{"formula": "VSnCsO4", "sg": "P3m1, No. 156", "case": "gap: G0W0", "xc": "the Bethe-Salpeter equation (on r2SCAN's bands)", "binding energy of the lowest singlet exciton by the Bethe-Salpeter equation [eV]": 1.509, "height of the first bright exciton above the lowest singlet [meV]": 35, "separation of the lowest singlet from the first that isn't dark [meV]": 35, "total oscillator strength of the first bright exciton [per nm³]": 0.25, "best-polarised oscillator strength of the first bright exciton [per nm³]": 0.4, "height of the lowest singlet exciton above the lowest triplet [meV]": 434.4}
{"formula": "ThSbAs", "sg": "P4/nmm", "xc": "r2SCAN", "formation energy [eV per atom]": -1.16}
{"formula": "In4Sr", "sg": "I4/m, No. 87", "case": "wavelength: 633, thickness: 10", "xc": "PBEsol", "least plasma energy over polarisations [eV]": 5.82, "reflectance at 633 nm [%]": 74, "plasmonic quality −ε1/ε2 at 633 nm": 0.71, "lightness L*": 90, "redness a*": 0.00, "yellowness b*": -2}
{"formula": "RbTlAl2Te4", "sg": "I422", "xc": "r2SCAN+rVV10", "volume [Å³ per atom]": 32.1}
{"formula": "InMoSi2", "sg": "P4/mmm, No. 123", "xc": "r2SCAN+rVV10", "formation energy [eV per atom]": -0.22}
{"formula": "hexagonal Li2O2", "xc": "r2SCAN", "electron effective mass [electron masses]": 0.94}
{"formula": "hexagonal La2O3", "sg": "P-3m1, No. 164", "xc": "r2SCAN", "density [g/cm³]": 6.59, "energy above competing phases [meV/atom]": -448, "cohesive energy [eV/atom]": 6.96, "experimental value": "density 6.51 g/cm³ (approximate), cohesive energy 7.0141 eV per atom (0 K)"}
{"formula": "Ba2Tl2O3", "sg": "R-3m, No. 166", "xc": "r2SCAN", "density [g/cm³]": 7.86, "energy above competing phases [meV/atom]": 181, "cohesive energy [eV/atom]": 4.12, "states at Fermi level [per eV per atom]": 0.00}
{"formula": "MoO3·H2O", "sg": "Ama2, No. 40", "xc": "r2SCAN+D4", "volume [Å³ per atom]": 10.9}
{"formula": "TiYO3Br", "sg": "C2/m, No. 12", "xc": "r2SCAN", "density [g/cm³]": 4.65, "energy above competing phases [meV/atom]": -5, "cohesive energy [eV/atom]": 6.39}
{"formula": "brucite Mg(OH)2", "sg": "P-3m1", "xc": "rev-vdW-DF2", "calculated band gap [eV]": 4.37}
{"formula": "Mo3Rb2O10", "sg": "Pnma, No. 62", "xc": "HSE06", "calculated least direct gap [eV]": 4.41}
{"formula": "BPO4", "sg": "Cm, No. 8", "case": "gap: G0W0", "xc": "the Bethe-Salpeter equation (on r2SCAN's bands)", "binding energy of the lowest singlet exciton by the Bethe-Salpeter equation [eV]": 1.161, "height of the lowest singlet exciton above the lowest triplet [meV]": 214.8}
{"formula": "Au2Nb3", "sg": "I4/mmm, No. 139", "xc": "PBEsol", "resistivity at 300 K of a square wire 8 nm wide [μΩ cm]": 34.2}
{"formula": "Na3Sm2(BO3)3", "sg": "Ima2", "xc": "r2SCAN", "static dielectric constant": 13.8}
{"formula": "Ru2LaP2", "sg": "I4/mmm, No. 139", "xc": "r2SCAN", "phonon-limited resistivity at 300 K along the best direction in r2SCAN [μΩ cm]": 26.54, "ratio of the highest to the lowest resistivity by direction in r2SCAN": 2.47, "phonon-limited resistivity at 77 K by Ziman's formula in r2SCAN [μΩ cm]": 8.00, "rise of the phonon-limited resistivity with temperature at 300 K in r2SCAN [% per K]": 0.36, "Drude lifetime of the electrons at 300 K [fs]": 5.8, "plasma energy in r2SCAN [eV]": 4.36}
{"formula": "K2NbO3(OH)", "sg": "Pc", "xc": "r2SCAN", "formation energy [eV per atom]": -2.27}
{"formula": "BaIrIn2Pb2", "sg": "Pmma", "xc": "r2SCAN", "volume [Å³ per atom]": 27.7}
{"formula": "ZnCdSr4P4", "sg": "P2_1/m, No. 11", "xc": "r2SCAN", "formation energy [eV per atom]": -1.08}
{"formula": "WNa2O4", "sg": "C2/c, No. 15", "xc": "r2SCAN", "density [g/cm³]": 5.57, "energy above competing phases [meV/atom]": 63, "cohesive energy [eV/atom]": 5.35}
{"formula": "MnCs2GeCl6", "sg": "Amm2, No. 38", "xc": "r2SCAN+rVV10", "volume [Å³ per atom]": 27.8}
{"formula": "Pb2RbBr5", "sg": "I4/mcm, No. 140", "xc": "r2SCAN+rVV10", "density [g/cm³]": 5.88, "energy above competing phases [meV/atom]": -22, "cohesive energy [eV/atom]": 3.13}
{"formula": "Cd4CsAs2I3", "sg": "P-4m2, No. 115", "xc": "r2SCAN+rVV10", "electron effective mass [electron masses]": 0.16}
{"formula": "NiCo2P6", "sg": "P2_1/c, No. 14", "xc": "r2SCAN", "formation energy [eV per atom]": -0.50}